{"compound": "PbBi8Sb4As3", "space_group": "R3m", "system": "(01-15) surface", "method": "r2SCAN+rVV10", "surface formation energy [J/m^2]": 0.4}
{"compound": "rhombohedral Sc2WB6 (scandium tungsten boride)", "space_group": "R-3m, no. 166", "system": "(20-25) face", "method": "r2SCAN", "surface formation energy [J/m^2]": 3.2}